orthorhombic magnesium cobalt oxide (MgCo2O3) (No. 71) / PET-OMat-S (machine-learned potential) (remark: not the ground state) / elastic-constant Debye temperature T_D 620.3 K
cubic intermetallic Rh7Pd (No. 225), silver replacing palladium, 1 in 4 / DFT (r2SCAN) / substitution energy 0.86 eV
Ag3CuAl2 (P4mm), (110) surface, 6.4 Å film / DFT (LDA) / electronic density of states near the Fermi level (within about 0.2 eV) 0.340 states/eV per atom
monoclinic indium gallium selenide (InGaSe3) (No. 11) / PET-OMAD-S+D3(BJ) (machine-learned potential) / atomic volume 25.1 Å3/atom